Simulation summary

| compound | space group | system | theory | remark | formation energy in the +2 charge state with the Fermi level at the valence band maximum [eV] | formation energy in the +1 charge state with the Fermi level at the valence band maximum [eV] | formation energy in the 0 charge state with the Fermi level at the valence band maximum [eV] |
|---|---|---|---|---|---|---|---|
| YScO2Se | P21/m | Se vacancy, in the growth that favours it most | r2SCAN with HSE06 band edges | further charges may be stable | -1.62 | -0.02 | 2.33 |